Computed values

HSE06@PBE run on Ga5AlP6 (Pm), -1.5% biaxial strain in the (001) plane finished: calculated smallest direct gap = 2.122 eV
DFT (PBEsol) run on Ga2InScO6 (R3) finished: calculated smallest direct gap = 2.966 eV